First-principles data

hexagonal La2O3 [P-3m1], interstitial Ti, with the pure elements as reservoirs
functional: DFT-HSE06
remark: a lower state may be missing; a hybrid suits this metal reservoir poorly; not checked against measurements
defect formation enthalpy with the Fermi energy at midgap: -0.58 eV
most stable charge state with the Fermi level at midgap: 4 e
formation energy at the VBM for charge state +4: -11.13 eV
formation energy at the VBM for charge state +2: -4.99 eV
formation energy at the VBM for charge state +1: -1.02 eV
formation energy at the VBM for charge state -2: 13.71 eV

amorphous In-Zn oxide (In:Zn = 1:1), O atom (neighbours In at 2.10 Å (which has 6 O), In at 2.18 Å (5 O), In at 2.20 Å (6 O), In at 2.22 Å (6 O)), defect-free, quenched sample 1, 1 eV broadening, energy scale calibrated to ZnO's measured peak
functional: LAK with a full core hole on r²SCAN geometries
remark: not checked against measurements; a learned potential made the glass
cross section at the 1st of 2 maxima in the O K-edge NEXAFS spectrum: 0.85 Mb
σ_abs at O K-edge peak 2 of 2: 1.00 Mb

gaseous SiCl3(Me-amd)⁻, doublet, anion of: trichloro(N,N'-dimethylacetamidinato)silane
functional: ωB97X-D3(BJ)
maximum Hirshfeld Nα − Nβ on one Cl atom: 0.02
Hirshfeld spin population on the N,N'-dimethylacetamidinato ligand: 0.91

free pair of neutral zirconium and cesium atoms, lowest state found, φ defined by V(r) = (Z_1Z_2e²/4πε_0r)φ(r)
functional: scalar-relativistic r²SCAN
remark: not checked against measurements; r2SCAN's free Zr atom has a configuration that isn't the lowest in CCSD(T)
interatomic screening function at 3 Å separation: -4.6e-05

amorphous oxide with a metal composition of In:Ga:Zn = 2:1:2, O atom (of a hydroxyl; neighbours Zn at 1.93 Å (which has 4 O), Zn at 2.07 Å (4 O), In at 2.43 Å (5 O); H at 0.979 Å; 0.98 Å from the defect) at interstitial H (charge +1; as a hydroxyl; nearest metals Zn at 2.4 Å, Zn at 2.5 Å, In at 2.8 Å, Ga at 3.0 Å and In at 3.1 Å), 1 eV smearing, energy calibration from the experimental ZnO peak position
functional: LAK with a full core hole on r²SCAN geometries
remark: such values missed their lab check; a learned potential made the glass
oxygen K-edge XAS onset (0.25 Mb cross-section threshold): 533.54 eV
centroid energy of the O K-edge absorption spectrum between 528 and 548 eV: 539.09 eV
E_peak (O K-edge XAS, peak 1 of 2): 536.8 eV
energy position of oxygen K-edge XANES peak 2 of 2: 543.8 eV

InGaZnO4 in the amorphous phase, In atom (bonded to 5 O; 2.94 Å from the defect) at interstitial H (charge +1; as a hydroxyl; nearest metals Zn at 2.2 Å, Zn at 2.4 Å, Zn at 2.7 Å, In at 2.7 Å and In at 2.9 Å)
functional: LAK on r²SCAN geometries
remark: such values missed their lab check, which had only other elements; a learned potential made the glass; the sign means little, as η is near 1
nuclear quadrupole interaction constant C_Q(¹¹⁵In): 217 MHz

amorphous SiO2 with 4.1×10¹⁴ OH/cm², reaction O-H* + MoOCl4 → O-MoOCl3* + HCl at a full inhibitor layer of butylphosphonic acid (bound by BuPO3H2 + OH* → PC4H10O3* + H2O; 3.4 per nm²), less one molecule per cell,, 1.45 nm² slab cell, gas phase at 10 Pa
functional: transition-state theory on rev-vdW-DF2//r²SCAN+rVV10
remark: not checked against measurements; one patch of a glass that a learned potential made; the slab has a lower form; with estimated vibrations
base-10 logarithm of the unimolecular rate constant from the adsorbed state in s⁻¹ at 400 °C: -3.5

bixbyite-structure In2O3(111) fluorinated to 3.4 F per nm², reaction In* + 3 F* + PMe3(g) → In vacancy + InF3(PMe3)(g) at a top In atom (originally bonded to 3 O and 3 F), 1.78 nm^2 surface supercell
functional: HSE06-D3(BJ)//r²SCAN+rVV10
remark: not checked against measurements
overall reaction energy, normalised to the number of atoms removed: 4.45 eV

monoclinic HfO2 [P21/c], interstitial C, net spin 1 μB at charge -1 and 0 μB at charge -2, in a metastable form at charge -1
functional: DFT-HSE06
remark: one charge is never the lowest (negative U); the host also self-traps holes; such barriers missed their lab check, and real ones can be far lower
hole capture barrier from Marcus theory (initial charge state -2): 1.09 eV

an isolated pair of neutral Ti and La atoms, lowest electronic state found, relative to the separate atoms
functional: scalar-relativistic Hartree-Fock
remark: not checked against measurements
interaction energy at a separation of 0.3 Å: 7846.2 eV
interaction energy at a separation of 0.35 Å: 5305.8 eV
interaction energy at a separation of 0.4 Å: 3748.7 eV
interaction energy at a separation of 0.45 Å: 2722.2 eV
interaction energy at a separation of 0.5 Å: 1976.6 eV
interaction energy at a separation of 0.6 Å: 1074.9 eV

interstitial Al in amorphous Ru46W28N26, seeded in the largest open-volume sites and relaxed, site-averaged
functional: RPBE on r²SCAN geometries
remark: the same calculation in r2SCAN missed its lab check; a learned potential made the glass; other atoms move most in some hops; the glass settled further at some sites; single hops understate the barrier to diffusion
smallest single-jump activation barrier: 1.34 eV
E_sol at the saddle point of the easiest hop, referenced to bulk Al: 0.89 eV

unimolecular decomposition of WCl3(NH2)(g) to WCl2(NH2)(g) and Cl(g)
functional: ωB97M-V//ωB97X-D3(BJ)
remark: not checked against measurements
bond strength (BDE, 0 K): 3.77 eV